DFT results

## WMoSe2Te2 (space group P-6m2), +1.2% biaxial strain in the (0001) plane
MACE-MPA-0+D3(BJ) (machine-learned potential) results
average volume per atom: 23 Å^3/atom

## TiMoS4 (space group Cm)
PBE+D3(BJ) results
average volume per atom: 17 Å^3/atom

## AuGaAlP3 (space group P3m1)
GGA-PBE results
average volume per atom: 21 Å^3/atom

## Al2NP (space group P3m1)
GGA-PBE results
average volume per atom: 15 Å^3/atom

## Ga2Al2B3As7 (space group I-4m2), uniaxial strain ε = +2.4% along [100]
PET-MAD-S 1.6 (machine-learned potential) results
average volume per atom: 19 Å^3/atom

## PbSiCS (space group R3m), at a pressure of 2 GPa
MACE-MPA-0 (machine-learned potential) results
average volume per atom: 23 Å^3/atom

## LaSi2TaO8 (space group I-4m2)
GGA-PBEsol results
average volume per atom: 12 Å^3/atom

## MoSiC2 (space group R3m)
PET-MAD-S 1.6 (machine-learned potential) results
average volume per atom: 12 Å^3/atom

## CoNi2Si6 (space group P-3m1)
PET-OMat-S (machine-learned potential) results
average volume per atom: 13 Å^3/atom

## W2AuAl5 (space group P4/mmm), at a pressure of 15 GPa
PET-OMAD-S (machine-learned potential) results
average volume per atom: 14 Å^3/atom

## In4Se3S (space group P3m1), ordered P3m1 structure with 17% unlike-atom pairs
LDA results
average volume per atom: 27 Å^3/atom

## HfV2O6 (space group C222), (100) in-plane biaxial strain of -2%
GGA-PBE results
average volume per atom: 20 Å^3/atom